DFT results

Q: What does scalar-relativistic r2SCAN give for an isolated system of two neutral cobalt atoms (lowest-energy state found, zero impact parameter, as a function of c.m. collision energy) (remark: not checked against measurements; r2SCAN's free Co atom has a configuration that isn't the lowest in CCSD(T))?
A: The distance of closest approach (at 1 eV) is 1.569 Å, the distance of closest approach (at 3 eV) is 1.483 Å, the distance of closest approach (at 10 eV) is 1.325 Å, the distance of closest approach (at 30 eV) is 1.136 Å, the distance of closest approach (at 100 eV) is 0.914 Å and the distance of closest approach (at 300 eV) is 0.712 Å.

Task: estimate the DFT-PBEsol result for polar orthorhombic (Pca21) ZrO2 with Sn on 18.8% of the cation sites (stress-free, one SQS (Zr26Sn6O64), homogeneous switching, polar layers become spacers and spacers become polar) (remark: not checked against measurements).
Answer: switching barrier 40.0 meV per formula unit, energy of the reversed state relative to the start, with the dopants left in place -3.4 meV per formula unit and spontaneous polarization (half the charge switched along c) 44.6 μC/cm²

Q: What does r2SCAN+rVV10 give for one Kr atom in hydrogenated amorphous silicon carbon nitride (SiCN:H) with 21 at.% H (model composition Si46N32C26H28) (at the bottleneck of one simulation cell, in a ring of 9 Si, 4 C and 5 N atoms, centered 1.28 Å from the nearest atom of the unperturbed glass, shortest contact Kr–H 2.17 Å) (remark: not checked against measurements; the glass is a bond-switching model)?
A: The barrier to permeation (highest point of the easiest path through the glass, relative to the free gas) is 3.47 eV, the barrier to diffusion (highest point of the easiest path through the glass, relative to the lowest site) is 3.13 eV and the zero-point correction to the barrier to permeation is 0.02 eV.

Q: What does LAK on r2SCAN geometries give for an O atom (bonded to 2 Ga and 1 Zn; 2.50 Å from the defect) at interstitial H (charge -1; as H on metal; nearest metals Ga at 1.5 Å, Ga at 1.8 Å, Ga at 3.0 Å, Ga at 3.1 Å and Ga at 3.2 Å) in amorphous oxide of Ga and Zn in the atomic ratio 5:1 (remark: such values missed their lab check; a learned potential made the glass; usually not the lowest form at this charge)?
A: The quadrupole coupling C_Q of ¹⁷O is 3.16 MHz.

Task: estimate the r2SCAN with HSE06 band edges result for Br on O's site in MgO (Fm-3m) (remark: a further charge may be stable; this method missed its lab check).
Answer: highest stable charge 1 e and lowest stable charge 0.00 e

Q: What does r2SCAN + transition-state theory with a kT/h prefactor give for a regular O atom near the interface of an amorphous Al2O3 film on a bixbyite In2O3(001) surface (5.1 Å into the amorphous Al2O3 from interface 2, total charge +1, reaction: O-H → H on another O, sought towards the channel's middle) (remark: one path at one site in one model; the reactants have a lower arrangement; not checked against measurements)?
A: The log10 of the zero-point-corrected forward rate per second (at 125 °C) is 8.4 and the log10 of the zero-point-corrected forward rate per second (at 400 °C) is 10.5.

Q: What does scalar-relativistic r2SCAN give for an isolated pair of neutral Cu and Bi atoms (lowest electronic state found, the interaction energy over the bare nuclei's repulsion) (remark: not checked against measurements)?
A: The screening function (0.8 Å apart) is 0.0120, the screening function (0.9 Å apart) is 0.00835 and the screening function (1 Å apart) is 0.00581.

Task: estimate the ωB97M-V//PBE0-D3(BJ) result for the gas-phase reaction Nb(SiH3)F4 → NbF4 + SiH3 (remark: not checked against measurements).
Answer: bond dissociation enthalpy at 298 K 172.2 kJ/mol, Gibbs energy of reaction at 298 K and 1 bar 129 kJ/mol, Gibbs energy of reaction at 500 K and 1 bar 99 kJ/mol and Gibbs energy of reaction at 700 K and 1 bar 69 kJ/mol